Calculated properties

- bare InP(110), reaction Al (adatom) + In (top layer) → Al (top layer) + In (adatom) (incorporation of an adatom), lateral cell size 1.47 nm²: r²SCAN+rVV10 mean length of the Al atom's bonds to the host (as an adatom) 2.73 Å, mean length of the Al atom's bonds to the host (in the top layer) 2.32 Å
- clean Si(001)-(2×1), reaction Al (adatom) + Si (top layer) → Al (top layer) + Si (adatom) (incorporation of an adatom), lateral cell area of 2.36 nm²: r²SCAN+rVV10 mean adatom–host bond distance for aluminum 2.57 angstrom, mean Al-host bond distance (Al in the surface layer) 2.41 angstrom
- clean Si(001)-2×1 terminated by a monolayer of Sb, neutral Al atom on Si's site, lateral cell area of 2.36 nm²: r²SCAN+rVV10 (remark: includes a rearrangement of the surface) mean length of the Al atom's bonds to the host (in the third atomic layer (under a dimer row)) 2.42 Å
- clean GaN (10-10), neutral Al atom on Ga's site, lateral cell area of 1.32 nm²: r²SCAN+rVV10 average distance from the aluminum atom in the uppermost atomic layer to the host atoms bonded to it 1.81 angstrom, average bond length between Al in the second atomic layer and its host neighbors 1.88 angstrom, mean distance from Al in the third atomic layer to its bonded host neighbours 1.90 angstrom, mean length of the Al atom's bonds to the host (in the fourth atomic layer) 1.89 Å, mean Al-host bond distance (Al in the 6th atomic layer) 1.89 angstrom